First-principles data

low-density amorphous InGaZnO$_4$ (5.24 g/cm³), O atom (bonded to 1 In and 2 Ga; 3.18 Å from the defect) at an O vacancy (charge 0; the missing O was bonded to 2 Ga and 1 Zn; nearest metals Zn at 1.4 Å, Ga at 1.7 Å, Ga at 2.8 Å, Ga at 3.6 Å and In at 3.7 Å) by LAK on r2SCAN geometries (remark: such values missed their lab check; a learned potential made the glass) -> ¹⁷O quadrupole coupling C_Q (eQV_zz/h) 4.35 MHz
amorphous InGaZnO_x (In/Ga/Zn molar ratio 1/1/4), O atom (bonded to 1 In and 3 Zn; 3.92 Å from the defect) at an O vacancy holding two H (charge +2; as one H on metal and a hydroxyl; the missing O was bonded to 4 Zn; nearest metals Zn at 2.0 Å, Zn at 2.3 Å, Zn at 2.3 Å, Zn at 2.3 Å and Zn at 3.5 Å) by r²SCAN (remark: such values missed their lab check; a learned potential made the glass; the sign means little, as η is near 1) -> ¹⁷O quadrupole coupling C_Q (eQV_zz/h) -3.29 MHz, EFG asymmetry parameter η 0.95